conversion of adsorbed C2H2 and adsorbed oxygen into adsorbed CHC and adsorbed OH on Ru(10-11); RPBE//rev-vdW-DF2 (remark: not checked against measurements); reaction energy (each species adsorbed separately): 0.40 eV
bond-breaking step CH3OH* → CH3O* + H* on fluorine-precovered iridium (111), 13.6 F nm⁻², 1.03 nm² cell; r2SCAN+rVV10//rev-vdW-DF2 (remark: not checked against measurements); reaction energy (each species adsorbed separately): 1.26 eV
bare Mo(110) surface, reaction C4H7O* → C3H7* + CO* at a full inhibitor layer of butanoic acid (bound by nPrCOOH → C4H7O* + O* + ½ H2; 3.9 per nm²), 1.54 nm² cell; optB88-vdW//r2SCAN+rVV10 (remark: r2SCAN+rVV10 missed its lab check on layers' densities and losses; the products may lie far above their lowest places); reaction energy (to the adsorbed products): 1.33 eV
reaction Rh(MeCp)(chd)* → Rh(chd)* + (MeCp)* on Rh(211), chd: 1,3-cyclohexadiene; rev-vdW-DF2 (remark: this method puts whole depositions too far uphill); reaction energy (each species adsorbed separately): -1.99 eV